## clean Si-Co-Si trilayer-terminated CoSi2(111), surface Co atom (bonded to 7 Si, and to Ta of the adsorbate; 0.2 Å below the adsorbate-free surface's top heavy atom) beside reacted Ta(NMe2)5 (split into C8H24N4Ta (on Co and Si) and C2H6N (on Si)), coverage 0.91 per nm²
PBEsol ΔSCF on r2SCAN+rVV10 geometries results
remark: its lab check passed, but had no case like this; its calibration, in a metal, may not carry over; other products may be lower
BE(Co 2p3/2) relative to the Fermi edge with single-line experimental calibration: 778.55 eV